{"compound": "baddeleyite-type HfO2", "system": "(V(O) + F(O)) complex, on O bonded to 3 Hf at 2.08 Å on average and O bonded to 3 Hf at 2.08 Å on average, magnetization 0 μB per cell at charge +3 and 1 μB per cell at charge +2", "method": "DD-r2SCAN", "remark": "the pair isn't bound at some charges; from an extrapolated curve; such barriers missed their lab check, and real ones can be far lower", "classical e⁻ capture barrier (CCD curve crossing, q_initial = +3) [eV]": 0.41}